Mg5 Si3 Sr2 (Cmm2, #35) by r²SCAN → lattice constant a 6.360 Å, unit cell dimension b 6.365 Å, c-axis length 11.87 Å
CaPd2Au4 (I4/mmm), Cd substituting for Pd, 1 in 8 by r²SCAN → lattice constant a 6.974 Å, c-axis length 5.391 Å, average distance from the impurity site to the 10 nearest atoms 2.849 Å, atomic volume change ΔΩ/Ω_0 1.097 %